DFT results

Within PET-OMat-S (machine-learned potential), orthorhombic Hf₂Ni₂SiGe₃ (Amm2) is found to have a formation energy of -0.4 eV per atom.
rhombohedral In₆AlSb₇ (R3) was studied in PBEsol+D3(BJ) (remark: doubtful: it includes the strain energy of another functional's geometry), where its formation energy equals 0.0 eV per atom.
Within TPSS, trigonal NiAg₂CuAl₄ (P3m1) (remark: doubtful: it includes the strain energy of another functional's geometry) is found to have a formation energy of -0.2 eV per atom.
NbWMn2 (P4/mmm) (P4/mmm order with 67% unlike pairs) was studied in PBEsol, where its formation energy equals 0.0 eV per atom.
rhombohedral Bi₄SeS₂ (R3̄m) was studied in MACE-MPA-0 (machine-learned potential) (remark: doubtful: it includes the strain energy of another functional's geometry), where its formation energy equals -0.3 eV per atom.
Within HSE06, monoclinic AuGaSTe (Cc) is found to have a formation energy of -0.4 eV per atom.
monoclinic Ag₂CdSiSe₂Te₂ (C2) was studied in LDA (remark: doubtful: it includes the strain energy of another functional's geometry), where its formation energy equals -0.2 eV per atom.
AsAl2CNO (R-3m) was studied in PBEsol, where its formation energy equals -0.7 eV per atom.
tetragonal Mn₂InAl (P4/mmm) was studied in optB86b-vdW (remark: doubtful: the cells may differ in a second way, such as a distortion that only some of them made, so their differences needn't come from the stated change), where its formation energy equals 0.0 eV per atom.
Within HSE06, LiAl2IO6 (R3) is found to have a formation energy of -1.9 eV per atom.
cubic MgVRh₂ (Fm3̄m) was studied in PET-OMat-S (machine-learned potential), where its formation energy equals -0.4 eV per atom.
rhombohedral Mg₂Hg₂SSe₃ (R3m) was studied in PET-OMat-S (machine-learned potential), where its formation energy equals -0.7 eV per atom.
trigonal SnAg₃Au₃In₅ (P3m1) was studied in HSE06, where its formation energy equals -0.1 eV per atom.
Within PBEsol, monoclinic Fe₉Ge (C2/m) is found to have a formation energy of -0.1 eV per atom.
Within PET-OMAD-S (machine-learned potential), cubic Ag₃PS₄ (silver orthothiophosphate) (P4̄3m) is found to have a formation energy of -0.2 eV per atom.
Within PBEsol, rhombohedral ZnSnO₃ (zinc tin trioxide) (R32) is found to have a formation energy of -1.6 eV per atom.